formula  system  functional  remark  result
atomic Cl adsorbed on TiN(111), with a full layer of O in the places of the next N, and H on one O in three  coverage 1.08 per nm²  r2SCAN+rVV10  an idealized termination; a bond of the surface opens  shortest bond from adsorbate Cl to surface Ti 2.22 Å
Si(nPr)Cl3 adsorbed on hydroxylated anatase TiO2(001), with 4.7 terminal OH per nm²  undissociated, 0.78 molecules/nm²  r2SCAN+rVV10  the real surface's reconstruction is left out  shortest bond from adsorbate Cl to surface Ti 2.50 Å; shortest bond from adsorbate Si to surface O 1.67 Å; shortest hydrogen bond (O-H···Cl, from the surface's H to the acceptor) 2.24 Å; largest change in Si-Cl bond length on adsorption 0.324 Å; largest change in Si-C bond length on adsorption 0.024 Å
SiMeCl3 adsorbed on bare C54-TiSi2(001)  coverage 0.64 per nm², intact  optB88-vdW  the thin slab distorts; the surface is metastable, as it has a lower form; at best metastable, as a reacted form is lower in r2SCAN+rVV10  shortest bond from adsorbate Cl to surface Ti 2.79 Å